Task: estimate the r2SCAN result for a defect pair of C on a lattice site and the H interstitial in silicon (q = 0, C3v).
Answer: bond length r(C–H) at the defect centre (64-site cell, one-point Brillouin-zone sampling) 1.123 angstrom and net integrated spin magnetization 1 μ_B